First-principles data

Ca₃Al₂Si₂ (calcium aluminum silicide) [Immm] by r²SCAN => formation energy -0.50 eV/atom
Nb-Ni-Al compound NbNi₂Al [P6₃/mmc] by MS0 => density of states within about 0.4 eV of the Fermi level 0.542 states/eV per atom
Sr-Ta-Ir compound SrTaIr [P4/nmm] by GGA-PBEsol => bulk modulus 65 GPa
NaLiTe (sodium lithium telluride) [Pnma], (010) surface, film 4.6 angstroms in thickness by GAM => surface energy 0.29 J/m2
Ti-Rh-Fe-Co compound Ti₃Rh₆FeCo₂ [C2/m] by GGA-PBEsol (remark: not the ground state) => density of states within about 0.4 eV of the Fermi level 1.061 states/eV per atom, spin polarisation near the Fermi level -9.97 %, shear modulus (Hill average) 120.8 GPa, Young's modulus (Hill average) 309.9 GPa, highest zone-centre vibration of the computed cell 273.7 cm⁻¹, largest spin moment on one atom 2.266 μB
Hf-Pd-Cu compound Hf₂PdCu₂ [P4/mbm], (100) surface, film 13.6 angstroms in thickness by r²SCAN => work function 3.75 eV
ZrTa2Al4 [I4/mmm] by LDA => density of states within about 0.2 eV of the Fermi level 0.335 states/eV per atom
rutile germanium(IV) oxide, vanadium substituting for Ge, 1/8 substitution by r²SCAN+D3(BJ) => substitution energy -2.25 eV